compound & system & theory & remark & result \\
\hline
C2/m β-Ga2O3 as a free-standing (100) film of 6 cation layers & hkl referred to a 12.2×3.0×5.8 Å cell, p(2×1) surface cell, clean surfaces, 2 Zn substituting Ga and 1 O vacancy per 35 Å², dopants in cation layer 2 & one-shot HSE06 on r²SCAN+rVV10 orbitals and geometries & not checked against measurements & solution energy (taking up wurtzite ZnO and giving off β-Ga2O3) 0.778 eV per Zn \\
free-standing slab model of the anatase (I41/amd) TiO2 (101) surface containing 6 cation layers & 2×1 cell with bare faces: 1 Zn substituted for Ti, 1 V_O, 39 Å² cell, dopant layer = 2nd cation layer from the surface & PBEsol on r²SCAN+rVV10 geometries & not checked against measurements & solution energy (taking up wurtzite ZnO and giving off rutile TiO2) 1.565 eV per Zn; change on doping in the vacuum-level step (face near the dopants minus far face) -0.28 eV \\